Simulation summary

Nb2Ru4CuAl3 in Amm2, +1.6% (010) biaxial strain; DFT (r2SCAN); (010) out-of-plane strain: -1.456 %
ZrSnO4 in Cmmm, -3% (010) biaxial strain; DFT (PBEsol) (remark: doubtful); (010) out-of-plane strain: 1.026 %
Ag3Cu2Cl5 in C2/m, -3% biaxial strain in the (010) plane; DFT (PBEsol) (remark: doubtful); (010) out-of-plane strain: 2.093 %
Mn6Pt5Cu in Pmmm, -0.8% (010) biaxial strain; DFT (PBE) (remark: doubtful); (010) out-of-plane strain: 1.237 %
Co2CS in Pmn21, -1% biaxial strain in the (010) plane; DFT (PBE); (010) out-of-plane strain: 0.916 %